First-principles data

With r²SCAN on HSE06 geometries, we obtain for substitutional tellurium (Te_{Si}) in diamond cubic silicon [Fd-3m] (charge +1, spin 1/2, about Td symmetry, nucleus: Si with 4 Si at 2.35 to 2.36 Å, 3.87 Å from the atom with the most spin, mean of 12 alike) (remark: probably depends on the cell's size; sensitive to the k-mesh; the isotropic part lacks core polarization) an isotropic ²⁹Si hyperfine coupling a of -2.53 MHz and an axial ²⁹Si hyperfine coupling b (A∥ = a + 2b) of -0.68 MHz.